Computed values

We ran DFT-r2SCAN on orthorhombic Y2MgGe2 (Cmmm, orthorhombic) and found that its net spin moment is 0.00 Bohr magnetons per atom.